First-principles data

Al2Ge2O7 [C2/c, monoclinic], N_O, Wyckoff site 8f, x = 0.1, y = 0.08, z = 0.1 | r2SCAN with HSE06 band edges | trap level E_t − E_v (0/−1) 2.81 eV | trap depth E_c − E_t (0/−1) 2.82 eV
NaZnPO4 [P21/c, monoclinic], H_i | HSE06 hybrid DFT | trap level E_t − E_v (+1/−1) 4.22 eV | trap depth E_c − E_t (+1/−1) 1.65 eV
BiAsSe3 [R3m], Se vacancy, site 3a at 0 0 0.82 | HSE06 hybrid DFT (remark: further charges may be stable) | trap level E_t − E_v (+2/+1) 0.77 eV | trap depth E_c − E_t (+2/+1) 0.00 eV | trap level E_t − E_v (+1/0) 0.77 eV | trap depth E_c − E_t (+1/0) 0.00 eV
olivine-type Mg2SiSe4, Eu_Mg, 4c lattice site at (0.23, 0.25, 0.49) in reduced coordinates | r2SCAN with HSE06 band edges | trap level E_t − E_v (+1/0) 0.86 eV | trap depth E_c − E_t (+1/0) 2.21 eV
CaY2S4 [Pnma], La on Ca's site | r2SCAN with HSE06 band edges (remark: further charges may be stable) | trap level E_t − E_v (+1/0) 2.43 eV | trap depth E_c − E_t (+1/0) 0.03 eV
In7GaO12 [C2/c, monoclinic], Cl_O, Wyckoff site 8f, x = 0.13, y = 0.37, z = 0.04 | r2SCAN with HSE06 band edges | trap level E_t − E_v (+1/0) 2.63 eV | trap depth E_c − E_t (+1/0) 0.02 eV
BiSnBS4 [P21, monoclinic], V_S, Wyckoff site 2a, x = 0.1, y = 0.48, z = 0.92 | DD-RSH-CAM (remark: further charges may be stable) | trap level E_t − E_v (+2/+1) 0.89 eV | trap depth E_c − E_t (+2/+1) 1.34 eV | trap level E_t − E_v (+1/0) 0.92 eV | trap depth E_c − E_t (+1/0) 1.31 eV
Ba4Hf3O10 [I4/mmm, tetragonal], K_Ba, on the 4e position, fractional coordinates 0, 0, 0.3 | HSE06 hybrid DFT | trap level E_t − E_v (+1/−1) 0.54 eV | trap depth E_c − E_t (+1/−1) 4.64 eV
Y2O2Te [I4/mmm], interstitial H | r2SCAN with HSE06 band edges | trap level E_t − E_v (+1/−1) 0.50 eV | trap depth E_c − E_t (+1/−1) 1.16 eV
Sr2TaN3 [C2/c], interstitial H | HSE06 hybrid DFT | trap level E_t − E_v (+1/−1) 2.32 eV | trap depth E_c − E_t (+1/−1) 1.19 eV
diamond-cubic Ge [Fd-3m], As on Ge's site next to C on Ge's site | HSE06 hybrid DFT | trap level E_t − E_v (+1/0) 0.39 eV | trap depth E_c − E_t (+1/0) 0.36 eV | trap level E_t − E_v (0/−1) 0.58 eV | trap depth E_c − E_t (0/−1) 0.17 eV
Cs2GeCl6 [Fm-3m], Cl vacancy | HSE06 hybrid DFT | trap level E_t − E_v (+1/0) 2.73 eV | trap depth E_c − E_t (+1/0) 0.74 eV | trap level E_t − E_v (0/−1) 3.15 eV | trap depth E_c − E_t (0/−1) 0.32 eV
InGaZnO4 [P2/m, monoclinic], Si_Ga-Zn_Ga complex, ordered alloy phase | PBE0 | trap level E_t − E_v (+1/0) 0.68 eV
GaN, As_N-Be_Ga complex | HSE06 hybrid DFT (remark: As_N–Be_Ga can rearrange into a lower defect) | trap level E_t − E_v (+2/+1) 0.30 eV | trap depth E_c − E_t (+2/+1) 2.90 eV | trap level E_t − E_v (+1/0) 0.75 eV | trap depth E_c − E_t (+1/0) 2.45 eV | trap level E_t − E_v (0/−1) 1.39 eV | trap depth E_c − E_t (0/−1) 1.81 eV
Al2SbAs [I-42d], interstitial As | HSE06 hybrid DFT | trap level E_t − E_v (+2/+1) 0.11 eV | trap depth E_c − E_t (+2/+1) 1.71 eV | trap level E_t − E_v (+1/0) 0.68 eV | trap depth E_c − E_t (+1/0) 1.15 eV | trap level E_t − E_v (0/−1) 0.85 eV | trap depth E_c − E_t (0/−1) 0.98 eV
CaB5O8(OH)·H2O [P21/c, monoclinic], H_i | DD-RSH-CAM | trap level E_t − E_v (+1/−1) 6.24 eV | trap depth E_c − E_t (+1/−1) 3.90 eV